DFT results

tetragonal KLi₂SbSe₄ (I4̄2m, #121); PET-OMAD-S (machine-learned potential); formation energy per atom -0.78 eV/atom
YRu2GeSi (I4mm); PET-OMat-S (machine-learned potential); formation energy per atom -0.77 eV/atom